Simulation summary

Cu8Au (I4/mmm) was studied in PET-OMAD-S (machine-learned potential), where its bulk modulus K equals 153 GPa. WC-type VN was studied in HSE, where its bulk modulus K equals 385 GPa. Experiment gives VN (B1, Fm-3m) a bulk modulus of 268 GPa (film on MgO substrate). Within MACE-MPA-0+D3(BJ) (machine-learned potential), ZnCaSrP2 (Cmc2_1) is found to have a bulk modulus K of 61 GPa. PdCo4Sc5 (P4/mmm) was studied in MACE-MPA-0 (machine-learned potential), where its bulk modulus K equals 119 GPa. Within GGA-PBEsol, In3MgSr (F222) is found to have a bulk modulus K of 42 GPa. AlNb5 (Cmmm) was studied in PET-MAD-S 1.6 (machine-learned potential), where its bulk modulus K equals 143 GPa. Within MACE-MPA-0 (machine-learned potential), PtAg3 (R-3m) is found to have a bulk modulus K of 117 GPa. La4AsPTe2 (Pmm2) was studied in GGA-PBEsol, where its bulk modulus K equals 67 GPa. Within PET-MAD-S 1.6+D3(BJ) (machine-learned potential), BiSb3Se4Te2 (Cm) is found to have a bulk modulus K of 35 GPa. ReAgKBr6 (P312) was studied in MACE-MPA-0 (machine-learned potential), where its bulk modulus K equals 11 GPa. Co4Rh7RuMo4 (Fmm2) was studied in GGA-PBEsol, where its bulk modulus K equals 298 GPa. Within SevenNet-0 (machine-learned potential), Ag4Hg2Sn2SOTe6 (Cm) is found to have a bulk modulus K of 19 GPa. Ir4Fe3InO14 (R-3m) was studied in GGA-PBEsol (remark: not the ground state), where its bulk modulus K equals 190 GPa. Within PET-OMat-S (machine-learned potential), CoNbC2 (P4/mmm) is found to have a bulk modulus K of 267 GPa. Within HISS, Sn2VHfO8 (Immm) is found to have a bulk modulus K of 246 GPa. Al2Mo3CrV6 (I4mm) was studied in GGA-PBEsol, where its bulk modulus K equals 197 GPa. Within SevenNet-0 (machine-learned potential), CoMnNbHf (F-43m) is found to have a bulk modulus K of 191 GPa. Sn3Te2S2 (C2/m) was studied in rev-vdW-DF2, where its bulk modulus K equals 28 GPa. Within GGA-PBEsol, V4Pt5Au (P4/mmm) is found to have a bulk modulus K of 253 GPa. Within GGA-PBEsol, Al2Cu3Au (I4_1/amd) is found to have a bulk modulus K of 149 GPa. Within PET-OMat-S (machine-learned potential), Li9MgCo2O3 (P-3m1) is found to have a bulk modulus K of 45 GPa. AlCaSi (I4_1md) was studied in SevenNet-0 (machine-learned potential), where its bulk modulus K equals 52 GPa. AgPt4 (I4/m) was studied in MACE-MPA-0 (machine-learned potential), where its bulk modulus K equals 198 GPa. Ag4Ge2S4TeSe (Cm) was studied in PET-OMat-S (machine-learned potential), where its bulk modulus K equals 47 GPa. FePd3Cu (Cmcm) was studied in PET-OMat-S (machine-learned potential), where its bulk modulus K equals 153 GPa. Sn2Ni4CaSr (P-6m2) was studied in GGA-PBEsol, where its bulk modulus K equals 68 GPa. ZrTiAg (P4/nmm) was studied in HSE, where its bulk modulus K equals 114 GPa. InGaAl6As6BiSb (Cm) was studied in PET-MAD-S 1.6 (machine-learned potential), where its bulk modulus K equals 60 GPa. Within GGA-PBEsol, MoHfN2 (P-6m2) is found to have a bulk modulus K of 313 GPa. Within GGA-PBEsol, Pd3Se4 (C2/m) is found to have a bulk modulus K of 94 GPa. TiIrP (P-62m) was studied in GGA-PBEsol, where its bulk modulus K equals 245 GPa. Within EAM (force field), Al4AgCuCo2 (C222) (remark: doubtful: it relaxed to a cell whose proportions differ from the given one's by over 8%) is found to have a bulk modulus K of 118 GPa.